Crystal, Space group, Functional, Result
TiNi2Pt8, C2/m, r2SCAN, nearest neighbours (Ni–Pt) 2.64 Å; nearest neighbours (Ti–Pt) 2.70 Å
tetragonal Pt3Si, #127, r2SCAN, bulk modulus 238 GPa
orthorhombic BiAl2Au5, #71, r2SCAN, reflectance (450 nm) 66 %; reflectance (550 nm) 70 %; reflectance (633 nm) 71 %; reflectance (650 nm) 71 %
monoclinic Ca2OBrF, #12, r²SCAN shifted to the HSE06 gap, refractive index at long wavelengths 1.72; electronic permittivity 2.96; refractive index at 589 nm 1.75; birefringence at long wavelengths 0.052; birefringence at 589 nm 0.054; Abbe number 41